Y5Cu2Au (I4/mcm, tetragonal) was studied in r2SCAN, where its V/N equals 24.6 Å^3/atom.